Calculated properties

HfTiNb3Tc (P4mm) by DFT-PBEsol => cell volume per atom 17.1 Å³ per atom